Computed values

rhombohedral Ga1 In1 O4 Zn1 [R3m], Zn$_{\mathrm{Ga}}^{×}$ center, 28-atom supercell by DFT-PBEsol (remark: doubtful: the moment doesn't fit the electron count, so bands are partly filled on this k-mesh) => net spin magnetic moment per cell 0.783 μB, highest spin moment of any atom 0.137 μB
HgZn7Se4S4 [Pm] by SevenNet-l3i5 (machine-learned potential) => bulk modulus B 60 GPa
Cl3 Ti1, Pb$_{\mathrm{Ti}}$ center in a sheet, with 25% lead by DFT (LDA) (remark: doubtful) => density of states within about 0.4 eV of the Fermi energy 0.506 states/eV per atom, spin polarisation near the Fermi level 75.55 %
orthorhombic Si6 Ta2 Ti1(001) [C222], 19.8 Å slab by DFT-PBE => theoretical band gap 0.0 eV
WTiSi2 [P-6m2] by vdW-DF-cx => density of states within about 0.4 eV of the Fermi energy 0.504 states/eV per atom
Cu3Se2 [P-421m], (100) surface, 9.4 Å film by DFT-PBEsol => density of states within about 0.2 eV of the Fermi energy 0.678 states/eV per atom
monoclinic ordered GeS$_{0.25}$Te$_{0.25}$Se$_{0.5}$ [Pm] by DFT (LDA) => hole effective mass (harmonic mean over directions) 0.770 m0
L10 NiCu(110) [P4/mmm], 7.0 Å slab by DFT-PBE => electron work function 4.9 eV
trigonal Ge2 Se1 Sn1 Te2 [P3m1] by DFT-PBE => hole effective mass (harmonic mean over directions) 0.201 m0, Voigt–Reuss–Hill shear modulus 21.42 GPa, Young's modulus (Voigt–Reuss–Hill average) 52.41 GPa, single-crystal elastic constant C11 80.71 GPa, single-crystal elastic constant C12 19.40 GPa
rhombohedral ordered Mg$_{0.5}$Zn$_{0.5}$O [R$\bar{3}$m], V$_{\mathrm{Mg}}^{×}$ center, 28-atom cell, μ$_{i}$ = μ$_{i}$(pure element) by DFT-PBE (remark: doubtful: it includes the strain energy of another functional's geometry) => E$_{f}$ 6.7 eV
GaIn3Sb3As [Aem2] by DFT-PBEsol => E$_{mix}$ (ref. GaIn$_{3}$As$_{4}$ and GaIn$_{3}$Sb$_{4}$, both Pmm2) 9.010 meV atom⁻¹
GeSi2O6 [C2], neutral Ge vacancy, 36-atom cell by DFT-PBEsol => average displacement of first-nearest-neighbor atoms away from the defect site -0.169 Å, maximum displacement of a host atom from its unrelaxed position 0.313 Å
trigonal S1 Se1 Zr1 [P3m1], free-standing 2D crystal, 2-layer-thick film by rSCAN (remark: doubtful) => electron affinity 5.3 eV
Bi1 Sb1 Se1 Te2, free-standing 2D crystal by DFT (r2SCAN) (remark: doubtful) => E$_{vac}$ − E$_{VBM}$ 5.3 eV
monoclinic Cu3 Ni2 [C2/m] by EAM (force field) => Voigt–Reuss–Hill shear modulus 61.52 GPa, Young's modulus (Voigt–Reuss–Hill average) 162.4 GPa
tetragonal As3 Se1 Zr2 [P4mm] by DFT-PBEsol => density of states within about 0.4 eV of the Fermi energy 0.247 states/eV per atom
B2 HfCo(110), 13.2 Å slab by rev-vdW-DF2 (remark: not the ground state) => theoretical band gap 0.0 eV
beta-Li3PO4 [Pmn21], N substituting for O (site 2 of 3), 1 in 16 by DFT-PBEsol => net spin magnetic moment per cell 0.999 μB, highest spin moment of any atom 0.517 μB
orthorhombic Na4 O8 S1 Se1 [F222] by DFT-PBEsol => theoretical largest E$_{g}$ near the Fermi energy 3.780 eV, theoretical gap between the highest occupied and lowest unoccupied levels 3.780 eV
tetragonal Si1 Ta2(101) [I4/mcm], 5.9 Å slab by DFT (r2SCAN) => electron work function 3.9 eV
tetragonal Al8 Co1 Cu1 Ru2 [P4/mmm], Pd$_{\mathrm{Ru}}$ center (next to 8 Al and 2 Co), 1 of 8 replaced by r2SCAN+rVV10 => density of states within about 0.4 eV of the Fermi energy 0.331 states/eV per atom
In2GaSb3 [P3m1] by DFT-PBEsol => atomic volume 32 Å3/atom
monoclinic ordered ZnS$_{0.6}$Se$_{0.4}$ [Cm], V$_{\mathrm{S}}^{×}$ center (site 3 of 3), 30-atom supercell by DFT-PBEsol => average displacement of first-nearest-neighbor atoms away from the defect site -0.239 Å, maximum displacement of a host atom from its unrelaxed position 0.676 Å
rhombohedral Bi1 In1 Se3 [R3m], free-standing 2D crystal, layer count 1 by PBE+D3(BJ) (remark: doubtful) => electron affinity 4.6 eV